* tetragonal Ni6SiTe2 [I4mm, No. 107]: r2SCAN+rVV10 volumetric mass density 8.43 g/cm^3, decomposition energy (negative if stable) 44 meV/atom, atomization energy per atom 4.63 eV/atom, density of states at the Fermi level 0.52 per eV per atom
* n = 3 Ruddlesden-Popper Ca4Ti3O10, (001) face: r2SCAN ionization potential (IP) 4.57 eV
* SrNd2Ga2O7 [P21/c]: r2SCAN (remark: 4f moments left out) magnetic moment 0.00 μB/atom
* orthorhombic Rb3Li3Zn3TeS5 [Imm2, No. 44]: r2SCAN high-frequency dielectric constant ε∞ (r2SCAN) 4.37
* tetragonal KNi10Ge5 [P4/m, No. 83]: r2SCAN formation enthalpy -0.19 eV/atom
* monoclinic CaLaNiTaO6 [P21, No. 4], (102) face, against: GaAs: band alignment (HSE06, as a correction to r2SCAN+U) (remark: about 1.3 eV more on a face of like energy) hole barrier height Φh from GaAs (HSE06) 0.60 eV, limiting band-offset barrier for carriers from GaAs at the most stable face (HSE06) 0.60 eV
* monoclinic TiO2 (titania) [C2/m, No. 12], (001) face, on: cation: r2SCAN+U cation-site H2O adsorption energy -0.79 eV, cation-site NH3 adsorption energy -1.03 eV, cation-site adsorption energy of H2O relative to that of NH3 0.24 eV
* TaVC2 [R-3m]: r2SCAN shear modulus μ 223 GPa, elastic modulus (E) 533 GPa